Computed values

- zinc-blende GaAs [F-43m], Pt on Ga's site, charge -1: r²SCAN (remark: rough, as its electronic state depends on the k-points) distance from Pt to As (the 3 nearest As) 2.41 Å, distance from Pt to As (the 4th nearest As) 2.43 Å